First-principles data

Formula & Symmetry & Case & Functional & Modulus of rigidity [GPa] & Elastic modulus (E) [GPa] \\
\hline
Pd4BiSb12 & P1 & - & r2SCAN meta-GGA & 23 & 62 \\
MoCaO₃ & P2₁/c & - & r2SCAN+U & 82.2 & 214 \\
MoVN₂ & P6₃/mmc & - & GGA-PBE & 258.2 & 619 \\
ScPt2In & P63/mmc & - & r2SCAN meta-GGA & 37 & 103 \\
Co₂BiRbO₆ & C2/m & - & r2SCAN+rVV10 & 31 & 80 \\
Ag2ZrIn & Fm-3m & - & r2SCAN meta-GGA & 28 & 79 \\
TiEu₂N₃H & Immm & - & r2SCAN meta-GGA & 93 & 227 \\
HgIr₂Ca₂ & Immm & - & r2SCAN meta-GGA & 34 & 90 \\
AlPbF₅ & C2/m & - & r2SCAN+rVV10 & 39 & 97 \\
NaCaLuF6 & P3 & - & r2SCAN meta-GGA & 51 & 129 \\
Sn₄SrBaAs₄ & P6̄m2 & spin-paired calculation & r2SCAN meta-GGA & 29 & 70 \\
wakefieldite-(Nd) (neodymium vanadate) & - & - & r2SCAN+rVV10 & 42 & 114 \\
PaPS & Cmmm & no spin & r2SCAN+rVV10 & 68.5 & 173 \\
half-Heusler IrHfSb & - & - & r2SCAN meta-GGA & 79 & 204 \\
K₂Mg₂C₃O₉ & R32 & - & r2SCAN+rVV10 & 42 & 107 \\
V₃O₇ (trivanadium heptoxide) & P6₃/m & - & r2SCAN meta-GGA & 16 & 42 \\
NbIr3 & Pm-3m & - & GGA-PBE & 207 & 510 \\
Ti₂GdB₆ & P6/mmm & - & r2SCAN meta-GGA & 226 & 504 \\
C14 Ni₃Nb₂Si & - & - & r2SCAN meta-GGA & 118 & 302 \\
OsRe₃Zr₂ & P6₃/mmc & - & GGA-PBE & 71.7 & 197 \\
BiMgK & P4/nmm & - & r2SCAN+rVV10 & 15 & 37 \\
C14 Laves phase Be₂Cr & - & spin-paired calculation & r2SCAN meta-GGA & 176 & 406 \\
Ag₆Te & P4/mmm & - & r2SCAN+rVV10 & 19 & 54 \\
Rh₁₅Sm₂ & R3̄m & - & GGA-PBE & 87 & 227 \\
ScGeF5 & Ama2 & - & r2SCAN+rVV10 & 23.3 & 57.1 \\
Hf₂Lu₂BS₃ & P3̄m1 & spin-paired calculation & GGA-PBE & 79 & 193 \\
GaTlCs₂F₆ & Fm3̄m & - & r2SCAN meta-GGA & 16 & 43 \\
Mg2NbB6 & P6/mmm & no spin & r2SCAN meta-GGA & 156 & 366 \\
Ca₂SiB₇ & Cmmm & - & r2SCAN meta-GGA & 73 & 179 \\
Bi₃HgMg₂Cs₃ & Pmmn & - & r2SCAN+rVV10 & 9 & 24 \\
Mo3Be & Pm-3n & - & GGA-PBE & 108.7 & 281 \\
VZnAgO₄ & Cc & - & r2SCAN meta-GGA & 10.2 & 29 \\